Formula  System  Theory  Remark  sum of the two in-plane components of the infrared intensity per cell [km/mol]
hydroxylated α-cristobalite SiO₂(101) (single silanols, 4.9 OH/nm²)  band of the bend of OH bonded to Si (one mode per cell) at the reacting site before the step Hf-O-H* + InMe3 → Hf-O-InMe2* + CH4 (earlier: HfCl4 binds at O-H and loses Cl as HCl, then H2O replaces the grafted group's Cl with OH, releasing HCl (three times)), 1.6 nm² cell  DFT (PBEsol)  not checked against measurements; rough, from few k-points  41